Simulation summary

crystal & space group & case & method & remark & theoretical energy gap [eV] & lab value \\
\hline
HfZrSn2As2 & P4mm & - & hybrid DFT (HSE06) & - & 0.0 & - \\
monoclinic In$_{3}$GaAl$_{2}$Sb$_{5}$P & Cm, No. 8 & - & DFT (LDA) & doubtful: the gap is so narrow that the bands may be crossed or inverted & 0.1 & - \\
orthorhombic Ge$_{3}$Se$_{2}$S & Amm2, No. 38 & -0.8% (001) biaxial strain & vdW-DF-C09 & - & 0.0 & - \\
La2Al4Si4ON & P4/mmm & on the lattice of La2Rh4Si4ON & MS1 & - & 0.0 & - \\
HfZr3Sb2P2 & P3m1 & -1.5% biaxial strain in the (10-10) plane & DFT-PBEsol & - & 0.0 & - \\
rhombohedral MgTcF$_{6}$ & R$\bar{3}$, No. 148 & under an applied pressure of 10 GPa & DFT-PBEsol & - & 0.0 & - \\
orthorhombic Cr$_{3}$CP & Cmcm, No. 63 & - & DFT-PBEsol & - & 0.0 & - \\
orthorhombic CH$_{4}$N$_{2}$Te & Pnma, No. 62 & - & DFT (LDA) & - & 2.6 & - \\
trigonal Pb$_{3}$Hg$_{3}$S$_{2}$Te$_{4}$ & P3m1, No. 156 & lattice fixed to that of Cd$_{3}$Hg$_{3}$S$_{2}$Te$_{4}$ & hybrid DFT (HSE06) & - & 0.0 & - \\
CuAg5As2S8 & C2 & at 0.5 GPa & DFT-PBEsol & doubtful: the gap is so narrow that the bands may be crossed or inverted & 0.1 & - \\
H-type lanthanum disilicate & - & +1.6% strain along the [010] axis, no transverse cell relaxation & DFT-PBEsol & - & 4.8 & - \\
orthorhombic K$_{2}$LiAgBr$_{2}$Cl$_{2}$ & Pmm2, No. 25 & - & CAM-B3LYP & - & 6.6 & - \\
monoclinic ordered MnSi$_{0.5}$Ge$_{0.5}$ & P2$_{1}$, No. 4 & +1.6% (001) biaxial strain & DFT-PBEsol & - & 0.0 & - \\
HgZn3SSe3 & Cm & +2.4% biaxial strain in the (001) plane & DFT (r2SCAN) & - & 1.0 & - \\
SrCu2GeS4 & P3221 & +4.5% uniaxial strain along [11-20], other dimensions held & hybrid DFT (HSE06) & - & 2.3 & unstrained SrCu2GeS4 (trigonal): band gap = 2.8 eV \\
trigonal Na$_{2}$BeGeAs$_{2}$ & P3m1, No. 156 & - & AM05+SOC & - & 0.9 & - \\
trigonal Sn$_{3}$S$_{2}$Te$_{4}$ & P3m1, No. 156 & - & rev-vdW-DF2 & - & 0.0 & - \\
cubic Rb$_{2}$MnFeC$_{6}$N$_{6}$ & Fm$\bar{3}$m, No. 225 & +1% strain along the [111] axis, no transverse cell relaxation & DFT (r2SCAN) & - & 0.0 & - \\
orthorhombic Ni$_{3}$Pd$_{3}$AgBi & Amm2, No. 38 & ferromagnetic & HISS & - & 0.0 & - \\
tetragonal Co$_{5}$Ir & P4/mmm, No. 123 & - & PBEsol+SOC & - & 0.0 & - \\
rhombohedral MoAgCl$_{6}$ & R$\bar{3}$, No. 148 & uniaxially strained by +2% along [1$\bar{1}$00] & BEEF-vdW & - & 0.0 & - \\
BeO & Fm-3m & - & DFT (r2SCAN) & - & 9.4 & BeO (P63mc): band gap = 10.6 eV \\
monoclinic C$_{15}$H$_{7}$Cl$_{2}$N$_{4}$O$_{2}$ & P2$_{1}$/c, No. 14 & under an applied pressure of 1 GPa & HSE06+D3(BJ) & - & 0.8 & - \\
monoclinic Ag$_{3}$VF$_{7}$ & Cm, No. 8 & - & DFT (r2SCAN) & - & 0.0 & - \\
tetragonal Tl$_{2}$NbBr$_{2}$I$_{4}$ & I4/mmm, No. 139 & lattice fixed to that of Cs$_{2}$NbBr$_{2}$I$_{4}$ & hybrid DFT (HSE06) & doubtful: a missing or small moment may come from starting with too little spin, or none & 0.0 & - \\
tetragonal Fe$_{2}$CoAlC & P4/mmm, No. 123 & under an applied pressure of 3 GPa & hybrid DFT (HSE06) & - & 0.0 & - \\
hexagonal IrNi$_{3}$SiGe & P$\bar{6}$m2, No. 187 & - & hybrid DFT (HSE06) & - & 0.0 & - \\
rhombohedral Ir$_{4}$Sb$_{4}$TeS$_{3}$ & R3, No. 146 & - & revPBE0 & - & 2.6 & - \\
tetragonal LaPd$_{4}$Al$_{2}$ & I4/mmm, No. 139 & - & DFT (r2SCAN) & - & 0.0 & - \\
AgHf2N3 & P-3m1 & on the lattice of NaHf2N3 & DFT (LDA) & - & 1.6 & - \\
CaCu6As2 & P4/mmm & - & hybrid DFT (HSE06) & - & 0.0 & - \\
monoclinic CaAu$_{2}$GeS$_{2}$Se$_{2}$ & C2, No. 5 & +1.2% (100) biaxial strain & HSE06+D3 & - & 1.8 & - \\